Simulation summary

| crystal | space group | case | functional | remark | result |
|---|---|---|---|---|---|
| stannous selenide (SnSe) | - | nanosheet, biaxially strained in plane by -1% | GGA-PBEsol | doubtful | electron band mass 0.12 m₀ |
| BaSr2Sn3O6 | C2 | -3.6% biaxial strain in the (001) plane | DFT-LDA | - | ΔE vs. the undeformed cell 15.96 meV/atom; average in-plane stress (σ_xx + σ_yy)/2 (tensile > 0) -5.050 GPa |
| tetragonal barium tritelluride (BaTe3) | P-42_1m, No. 113 | under uniaxial strain of +2.4% in the [100] direction | GGA-PBEsol | - | theoretical E_gap 0.7 eV |
| cubic Fe-Ni compound Fe7Ni | Im-3m, No. 229 | (111) in-plane biaxial strain of -0.8% | EAM (force field) | - | ΔE vs. the undeformed cell 2.024 meV/atom; average in-plane stress (σ_xx + σ_yy)/2 (tensile > 0) -3.584 GPa |